With r²SCAN, we obtain for a film with its surfaces parallel to the (010) planes of Zr3RuW2Si3 (~12 Å thick ({10-10} of the parent hexagonal lattice)) a WF of 3.91 eV. With PBE, we obtain for hcp elemental lithium (0001) (7.6 Å slab) a WF of 3.41 eV. In experiments on Li (bcc, Im-3m), the work function is 2.9 eV (polycrystal, field emission).